Calculated properties

| crystal | case | functional | remark | initial-state contribution to the Zn 1s binding energy shift from the average over Zn atoms in the defect-free film [eV] | Zn 1s binding energy shift without final-state effects, relative to the same atom in the absence of the defect [eV] |
|---|---|---|---|---|---|
| InGaZnO4 in the amorphous phase | Zn atom (bonded to 3 O; to 5 O without the defect; 1.78 Å from the defect) at an O vacancy (charge 0; the missing O was bonded to 1 Ga and 2 Zn; nearest metals Zn at 1.6 Å, Ga at 1.7 Å, Zn at 1.8 Å, Zn at 2.7 Å and Zn at 3.3 Å) | r2SCAN meta-GGA | not checked against measurements; a learned potential made the glass; with the core hole its sign may differ | 0.78 | 0.91 |
| amorphous In-Ga-Zn oxide (In:Ga:Zn = 1:3:6) | Zn atom (bonded to 4 O; 3.90 Å from the defect) at an O vacancy holding one H (charge +1; as H on metal; the missing O was bonded to 2 Ga and 2 Zn; nearest metals Ga at 1.8 Å, Ga at 2.3 Å, Zn at 2.3 Å, Zn at 2.5 Å and Zn at 3.2 Å) | r2SCAN meta-GGA | not checked against measurements; a learned potential made the glass; without the cell's charged background, about 0.2 eV higher per unit of positive charge; with the core hole its sign may differ | 0.36 | 0.27 |